First-principles data

Ru2TaGe [I4/mmm]
functional: r²SCAN
heat of formation: -0.40 eV atom⁻¹

Ni6BP2 [I4/mmm]
functional: r²SCAN
heat of formation: -0.41 eV atom⁻¹

Sr7Cu16MgO24 [P1]
functional: r2SCAN+U
heat of formation: -1.55 eV atom⁻¹

SrCa2Zr6N9 [C2/m]
functional: r²SCAN
heat of formation: -1.78 eV atom⁻¹

Al12Hf35N25 [Amm2]
functional: r²SCAN
heat of formation: -1.39 eV atom⁻¹

Hf2Si [I4/mcm]
functional: r²SCAN
heat of formation: -0.79 eV atom⁻¹
experimental value: formation enthalpy = -190 kJ/mol (298 K)

Ba2OsO6 [P-3m1]
functional: r²SCAN
heat of formation: -2.12 eV atom⁻¹

Ta2FeGe6 [Immm]
functional: r²SCAN
heat of formation: 0.03 eV atom⁻¹

Y3Zr7Pt7Au3Pb7Sn3 [R3m]
functional: r2SCAN+rVV10
heat of formation: -0.87 eV atom⁻¹

W2ReRh3 [P21/m]
functional: r²SCAN
heat of formation: -0.19 eV atom⁻¹

KAgIn2O4 [P-3m1]
functional: r²SCAN
heat of formation: -1.54 eV atom⁻¹

HgCdGeS4 [I-4]
functional: HSE06+D3
heat of formation: -0.46 eV atom⁻¹

alpha-bismuth arsenate
functional: r2SCAN+rVV10
heat of formation: -1.49 eV atom⁻¹
experimental value: BiAsO4 (phase not stated): formation enthalpy = -795.21 kJ/mol (298.15 K)

TaGeSi [P4/nmm]
functional: r²SCAN
heat of formation: -0.29 eV atom⁻¹

TlBi4In7S18 [Pm]
functional: r²SCAN
heat of formation: -0.60 eV atom⁻¹

KCaReO5 [Cmcm]
functional: r²SCAN
heat of formation: -2.33 eV atom⁻¹

Sc5BiSb4 [I4/m]
functional: r2SCAN+rVV10
heat of formation: -1.07 eV atom⁻¹

Sc3O4 [Cmcm]
functional: r²SCAN
heat of formation: -3.62 eV atom⁻¹

cadmium zirconate (CdZrO3) [R-3]
functional: HSE06
heat of formation: -2.56 eV atom⁻¹

GdSn3V7WO28 [P1]
functional: r²SCAN
heat of formation: -2.41 eV atom⁻¹

Ca5O(PO4)3 [P63/m]
functional: r²SCAN
heat of formation: -3.06 eV atom⁻¹

Hf9C6Sb2 [C2/m]
functional: r²SCAN
heat of formation: -0.91 eV atom⁻¹

Nb3Sb2 [I4/mmm]
functional: r²SCAN
heat of formation: -0.21 eV atom⁻¹

BaFe2B2 [I4/mmm]
functional: r²SCAN
heat of formation: -0.06 eV atom⁻¹

CaTh4(AsO4)6 [C2]
functional: r²SCAN
heat of formation: -2.49 eV atom⁻¹

TlSr2NbO6 [P21/c]
functional: r²SCAN
heat of formation: -2.61 eV atom⁻¹

L12 Pt3Cu
functional: r²SCAN
heat of formation: -0.14 eV atom⁻¹

K3Cu2GeP3 [Cmcm]
functional: r²SCAN
heat of formation: -0.44 eV atom⁻¹

Tl7RuP8O16F16 [C2/m]
functional: r2SCAN+rVV10
heat of formation: -2.19 eV atom⁻¹

γ-gallium selenide [R3m]
functional: HSE06+D3
heat of formation: -0.67 eV atom⁻¹
experimental value: GaSe (phase not stated): formation enthalpy = -161.2 kJ/mol, or -0.8354 eV/atom

cadmium gallium selenide (CdGa2Se4) [R3]
functional: r2SCAN+rVV10
heat of formation: -0.71 eV atom⁻¹

K3Na3(BO3)2 [R-3c]
functional: r2SCAN0
heat of formation: -2.08 eV atom⁻¹